Zn<sub>2</sub>MgSe<sub>3</sub> (Cc), substitutional Rh on the Mg site | the study of a defect in HSE06 (with r²SCAN's lattice and size correction) | donor ionisation energy E<sub>C</sub> − E<sub>D</sub> calculated with HSE06: 2.36 eV | HSE06 defect acceptor level above the VBM: 2.15 eV | ionisation energy of the defect's deepest level with respect to the nearer band edge (HSE06): 0.64 eV
wurtzite GaN (P6<sub>3</sub>mc), substitutional S on the N site | a hydrogen-like model (on r²SCAN's band mass) (remark: a hydrogen-like estimate) | donor ionisation energy E<sub>C</sub> − E<sub>D</sub> calculated with HSE06: 0.03 eV | ionisation energy of the defect's deepest level with respect to the nearer band edge (HSE06): 0.03 eV
BiLuO<sub>4</sub> (P2/c), substitutional Rh on the Lu site | the study of a defect in HSE06 (on r²SCAN's structures) | donor ionisation energy E<sub>C</sub> − E<sub>D</sub> calculated with HSE06: 0.70 eV | ionisation energy of the defect's deepest level with respect to the nearer band edge (HSE06): 0.70 eV
In<sub>2</sub>GeSe<sub>4</sub> (C2/m), substitutional Rh on the Ge site | the study of a defect in HSE06 (with r²SCAN+rVV10's lattice and size correction) | donor ionisation energy E<sub>C</sub> − E<sub>D</sub> calculated with HSE06: 0.18 eV | HSE06 defect acceptor level above the VBM: 0.61 eV | ionisation energy of the defect's deepest level with respect to the nearer band edge (HSE06): 0.18 eV
ordered Hf<sub>0.75</sub>Zr<sub>0.25</sub>O<sub>2</sub> (P-1), substitutional Sb on the Hf site | the study of a defect in HSE06 (with r²SCAN's lattice and size correction) | donor ionisation energy E<sub>C</sub> − E<sub>D</sub> calculated with HSE06: 2.39 eV | HSE06 defect acceptor level above the VBM: 3.15 eV | ionisation energy of the defect's deepest level with respect to the nearer band edge (HSE06): 2.39 eV
ScBi<sub>3</sub>S<sub>6</sub> (R-3), substitutional Mo on the Sc site | the study of a defect in HSE06 (in r²SCAN+rVV10's lattice) | donor ionisation energy E<sub>C</sub> − E<sub>D</sub> calculated with HSE06: 1.50 eV | ionisation energy of the defect's deepest level with respect to the nearer band edge (HSE06): 0.89 eV
BeSiAsP (Cc), substitutional Se on the As site | the study of a defect in HSE06 (with r²SCAN's lattice and size correction) | donor ionisation energy E<sub>C</sub> − E<sub>D</sub> calculated with HSE06: 0.13 eV | ionisation energy of the defect's deepest level with respect to the nearer band edge (HSE06): 0.13 eV
gamma-Y2Si2O7 (P21/c), interstitial Ni | the study of a defect in HSE06 (with r²SCAN's lattice and size correction) | donor ionisation energy E<sub>C</sub> − E<sub>D</sub> calculated with HSE06: 2.24 eV | HSE06 defect acceptor level above the VBM: 5.91 eV | ionisation energy of the defect's deepest level with respect to the nearer band edge (HSE06): 2.89 eV
Ga<sub>2</sub>SiTe (I-42d), substitutional C on the Ga site | the study of a defect in HSE06 (with r²SCAN's lattice and size correction) | donor ionisation energy E<sub>C</sub> − E<sub>D</sub> calculated with HSE06: 1.32 eV | HSE06 defect acceptor level above the VBM: 0.80 eV | ionisation energy of the defect's deepest level with respect to the nearer band edge (HSE06): 0.66 eV
Sr<sub>2</sub>SeBr<sub>2</sub> (P-3m1), substitutional As on the Sr site | the study of a defect in HSE06 (in r²SCAN+rVV10's lattice) | donor ionisation energy E<sub>C</sub> − E<sub>D</sub> calculated with HSE06: 1.91 eV | HSE06 defect acceptor level above the VBM: 2.74 eV | ionisation energy of the defect's deepest level with respect to the nearer band edge (HSE06): 1.91 eV
Bi<sub>10</sub>Ca<sub>2</sub>O<sub>17</sub> (P1), substitutional Ge on the Bi site | the study of a defect in HSE06 (with r²SCAN+rVV10's lattice and size correction) | donor ionisation energy E<sub>C</sub> − E<sub>D</sub> calculated with HSE06: 0.97 eV | HSE06 defect acceptor level above the VBM: 2.60 eV | ionisation energy of the defect's deepest level with respect to the nearer band edge (HSE06): 0.97 eV
BaGe<sub>4</sub>O<sub>9</sub> (P321), substitutional Ga on the Ge site | the study of a defect in HSE06 (with r²SCAN's lattice and size correction) | donor ionisation energy E<sub>C</sub> − E<sub>D</sub> calculated with HSE06: 3.76 eV | HSE06 defect acceptor level above the VBM: 1.48 eV | ionisation energy of the defect's deepest level with respect to the nearer band edge (HSE06): 1.48 eV